First-principles data

* VPd5 intermetallic (#65): PET-OMat-S (machine-learned potential) lowest optical phonon at the zone centre (negative if imaginary) 113.4 cm⁻¹
* Y2BiO2 (yttrium bismuth oxide) (#139), (100) plane strained biaxially by -1.2%: r²SCAN lowest optical phonon at the zone centre (negative if imaginary) 61.23 cm⁻¹
* Cs2N3Br (P4/mbm): GGA-PBEsol lowest optical phonon at the zone centre (negative if imaginary) 40.50 cm⁻¹, mean electronic relative permittivity 2.941, long-wavelength refractive index (mean over directions) 1.715, birefringence (extraordinary less ordinary index) -0.109
* Pt2Cu3 intermetallic (#166): SevenNet-l3i5 (machine-learned potential) lowest optical phonon at the zone centre (negative if imaginary) 47.44 cm⁻¹
* Na2BiInTe4 (P2/m): r²SCAN lowest optical phonon at the zone centre (negative if imaginary) 37.56 cm⁻¹
* InCdVBr6 (indium cadmium vanadium bromide) (#149), cell parameters taken from InMnVBr6: SevenNet-l3i5 (machine-learned potential) lowest optical phonon at the zone centre (negative if imaginary) 29.20 cm⁻¹
* Bi2S3 (P21/m), on the lattice of Bi2Se3: r²SCAN lowest optical phonon at the zone centre (negative if imaginary) 22.18 cm⁻¹
* ferroelectric LiNbO3 (#161), (11-20) plane strained biaxially by -0.5%: GGA-PBEsol lowest optical phonon at the zone centre (negative if imaginary) 147.8 cm⁻¹
* In3AlN2Sb2 (Pmm2): GGA-PBEsol lowest optical phonon at the zone centre (negative if imaginary) 11.78 cm⁻¹
* MgS (P42/mnm): optB88-vdW lowest optical phonon at the zone centre (negative if imaginary) 47.26 cm⁻¹
* ScZn2 intermetallic (#189): SevenNet-0 (machine-learned potential) (remark: doubtful: it relaxed to a cell whose proportions differ from the given one's by over 8%) lowest optical phonon at the zone centre (negative if imaginary) 62.49 cm⁻¹
* SrPb5Te6 (strontium lead telluride) (#12), cell parameters taken from SrCa5Te6: HSE lowest optical phonon at the zone centre (negative if imaginary) 37.07 cm⁻¹
* La2CoSn (R3m), +1.6% biaxial strain in the (11-20) plane, other dimensions held: GGA-PBEsol lowest optical phonon at the zone centre (negative if imaginary) 79.01 cm⁻¹
* Ti4AuAsC2 (#187): GGA-PBEsol lowest optical phonon at the zone centre (negative if imaginary) 65.66 cm⁻¹, resistivity from phonons at 300 K (in the basal plane) 60.32 μΩ cm, resistivity from phonons at 300 K (along c) 68.97 μΩ cm, electron-phonon coupling constant λ 0.855, electrons' mean free path at 300 K 2.891 nm
* Mg7ZnGe4 (magnesium zinc germanide) (#215): r²SCAN lowest optical phonon at the zone centre (negative if imaginary) 95.02 cm⁻¹
* TaNbN2 (tantalum niobium nitride) (#189): PET-OMAD-S (machine-learned potential) lowest optical phonon at the zone centre (negative if imaginary) 155.8 cm⁻¹